- gas-phase ion-pair formation e⁻ + RhCp(C2Me2)(CO) → Rh(C2Me2)(CO)⁺ + Cp⁻ + e⁻, C2Me2: 2-butyne: PBE0-D3(BJ)//ωB97X-D3(BJ) (remark: not checked against measurements) thermodynamic energy threshold E_thr at 0 K 8.38 eV